crystal  symmetry  system  theory  average DOS within approximately ±0.4 eV of the Fermi level [states/eV per atom]
tetragonal Mo₃Si₄  I4/mmm  -  DFT (PBEsol)  0.259
Au4Ag5InSn2  P3m1  neutral Ag-on-In antisite, 48-atom cell  HSE06 hybrid DFT  0.273